formula & space group & case & experiment & method & remark & surface energy [J/m²] \\
\hline
GeSiC2 & R3m & (11-20) surface, 9.5 Å film & - & AM05 & doubtful: it includes the strain energy of another functional's geometry & 2.1 \\
SiO2 & Pna21 & (100) surface, 10.3 Å film & SiO2 (phase not stated): mean surface energy 0.2577 J/m² (powder, filler surface in air, sum of dispersion and polar components, gravimetric wetting measurement) & PBEsol & doubtful: it includes the strain energy of another functional's geometry & 2.0 \\
Na & P63/mmc & (0001) surface, 12.4 Å film & Na (Im-3m): mean surface energy 0.28 J/m² & r²SCAN+D3(BJ) & - & 0.3 \\
In3P2Sb(010) surface & Imm2 & t_film = 19.3 Å & - & r²SCAN & - & 0.7 \\